DFT results

Compound & Space group & System & Theory & Remark & Result \\
\hline
Ti$_6$HfAl & P$\bar{6}$m2 & - & WC & - & density of states within about 0.2 eV of the Fermi level 0.930 states/eV per atom \\
Hf$_2$AuAl & I4/mmm & - & r2SCAN & - & density of states within about 0.2 eV of the Fermi level 0.809 states/eV per atom; mean Fermi velocity 4.429 10⁵ m/s; shear modulus (Hill average) 43.43 GPa; Young's modulus (Hill average) 117.8 GPa; elastic constant C11 173.3 GPa; elastic constant C12 105.3 GPa \\
TiCo$_3$B$_2$ & P6/mmm & - & PBEsol+SOC & - & density of states within about 0.2 eV of the Fermi level 0.612 states/eV per atom; largest spin moment on one atom 0.055 μB; largest orbital moment on one atom, in size 0.000 μB \\
Y2GaAl & P4/mmm & - & LDA & - & density of states within about 0.2 eV of the Fermi level 0.355 states/eV per atom; mean Fermi velocity 4.808 10⁵ m/s \\
Nb6MnMg & Pm-3 & -0.8% uniaxial strain along [111] & r2SCAN+SOC & doubtful & density of states within about 0.2 eV of the Fermi level 0.711 states/eV per atom \\
Ti$_3$VN$_4$ & Cmmm & biaxially strained by -2.25% in the (001) plane, cell otherwise fixed & LDA & - & density of states within about 0.2 eV of the Fermi level 0.455 states/eV per atom \\
BaSrScRuO$_6$ & F$\bar{4}$3m & - & PBEsol & not the ground state & density of states within about 0.2 eV of the Fermi level 0.302 states/eV per atom; spin polarisation near the Fermi level 32.45 %; shear modulus (Hill average) 91.21 GPa; Young's modulus (Hill average) 230.1 GPa; elastic constant C11 304.6 GPa; elastic constant C12 88.38 GPa \\
WCo$_3$Si$_5$ & I$\bar{4}$m2 & biaxially strained by +1.6% in the (001) plane, cell otherwise fixed & MS-B86bl & - & density of states within about 0.2 eV of the Fermi level 0.280 states/eV per atom \\
VNb2TiN4 & P3m1 & - & rSCAN & doubtful: the average over energy may be far from the value at the Fermi level itself, and can even change the other way & density of states within about 0.2 eV of the Fermi level 0.487 states/eV per atom \\
Ag$_2$O & R$\bar{3}$m & - & r2SCAN+D3(BJ) & - & density of states within about 0.2 eV of the Fermi level 0.671 states/eV per atom \\
GdRu2GeSi & I4mm & - & PBEsol+SOC & - & density of states within about 0.2 eV of the Fermi level 0.562 states/eV per atom; largest spin moment on one atom 6.763 μB; largest orbital moment on one atom, in size 0.033 μB \\
Cu$_2$Au$_6$In & Immm & - & PBEsol & - & density of states within about 0.2 eV of the Fermi level 0.307 states/eV per atom \\
Ca$_2$Pd$_3$As & R$\bar{3}$m & - & WC & - & density of states within about 0.2 eV of the Fermi level 0.436 states/eV per atom \\
FeCo$_6$Ge & P$\bar{6}$m2 & - & PBEsol & - & density of states within about 0.2 eV of the Fermi level 1.146 states/eV per atom; spin polarisation near the Fermi level -53.00 %; largest spin moment on one atom 2.395 μB; magnetocrystalline anisotropy (positive for an easy axis) -0.109 meV/atom; magnetocrystalline anisotropy per volume (positive for an easy axis) -1.636 MJ/m³; orbital moment of the most magnetic element 0.053 μB \\
YbPd3B2 & P6/mmm & - & MS2 & - & density of states within about 0.2 eV of the Fermi level 0.332 states/eV per atom \\
TaAsSe & Immm & on the lattice of TaAsTe & r2SCAN & - & density of states within about 0.2 eV of the Fermi level 0.436 states/eV per atom \\
FeCoZn & P3m1 & - & SOGGA11 & - & density of states within about 0.2 eV of the Fermi level 1.000 states/eV per atom; spin polarisation near the Fermi level -56.55 %; largest spin moment on one atom 2.402 μB \\
3R-Ta$_2$CS$_2$ & - & +3% (0001) biaxial strain & rVV10 & - & density of states within about 0.2 eV of the Fermi level 0.300 states/eV per atom; energy relative to the unstrained cell 27.15 meV/atom; mean in-plane stress, positive in tension 8.644 GPa \\
RhRu7 & Fm-3m & - & vdW-DF & - & density of states within about 0.2 eV of the Fermi level 1.018 states/eV per atom \\
Zr$_2$Si & I4/mcm & [001] axis strained uniaxially by +0.75% & r2SCAN & - & density of states within about 0.2 eV of the Fermi level 0.485 states/eV per atom; energy relative to the unstrained cell 0.751 meV/atom; uniaxial stress, positive in tension 1.599 GPa \\
Pt$_2$Al$_3$ & P$\bar{3}$m1 & [0001] axis strained uniaxially by -2.4% & SCAN & - & density of states within about 0.2 eV of the Fermi level 0.176 states/eV per atom \\
Mn$_3$Ru$_3$Pt$_2$Ni$_2$ & P4mm & - & PBEsol & not the ground state & density of states within about 0.2 eV of the Fermi level 1.156 states/eV per atom; spin polarisation near the Fermi level -1.32 %; largest spin moment on one atom 3.374 μB \\
Mn$_4$PdPtNi$_4$ & P4/m & - & HSE06 & doubtful: it relaxed to a cell whose proportions differ from the given one's by over 8% & density of states within about 0.2 eV of the Fermi level 0.411 states/eV per atom; spin polarisation near the Fermi level -33.09 %; largest spin moment on one atom 4.147 μB \\
Pb$_7$Sn$_2$ & P$\bar{3}$1m & - & LDA & doubtful & density of states within about 0.2 eV of the Fermi level 0.432 states/eV per atom \\
ScCoTiSi$_2$ & C2/m & +3% (100) biaxial strain & PBEsol & - & density of states within about 0.2 eV of the Fermi level 0.693 states/eV per atom; energy relative to the unstrained cell 21.56 meV/atom; mean in-plane stress, positive in tension 7.671 GPa \\
ZrSc$_2$Pt$_3$Zn$_3$ & Amm2 & - & r2SCAN+D3(BJ) & - & density of states within about 0.2 eV of the Fermi level 0.703 states/eV per atom \\
CaMgPd$_2$Si$_2$ & P$\bar{3}$m1 & - & mBEEF & - & density of states within about 0.2 eV of the Fermi level 0.384 states/eV per atom \\
VPd$_3$ & Pm$\bar{3}$m & [001] axis strained uniaxially by +3% & TPSS & - & density of states within about 0.2 eV of the Fermi level 1.049 states/eV per atom; spin polarisation near the Fermi level 83.83 %; largest spin moment on one atom 1.374 μB; energy relative to the unstrained cell 5.685 meV/atom; uniaxial stress, positive in tension 4.368 GPa \\
CuCo5 & Cmmm & - & r2SCAN & - & density of states within about 0.2 eV of the Fermi level 0.670 states/eV per atom; spin polarisation near the Fermi level -61.10 %; largest spin moment on one atom 1.991 μB \\
YTiZr6 & P-6m2 & on the lattice of ScTiZr6 & r2SCAN & - & density of states within about 0.2 eV of the Fermi level 0.670 states/eV per atom \\
CaSn$_2$Bi$_2$ & R$\bar{3}$m & - & HSE06 & - & density of states within about 0.2 eV of the Fermi level 0.058 states/eV per atom \\
MoCr$_4$Al & F$\bar{4}$3m & - & r2SCAN & - & density of states within about 0.2 eV of the Fermi level 0.547 states/eV per atom; shear modulus (Hill average) 106.6 GPa; Young's modulus (Hill average) 278.5 GPa; elastic constant C11 364.0 GPa; elastic constant C12 177.7 GPa; elastic constant C44 116.6 GPa \\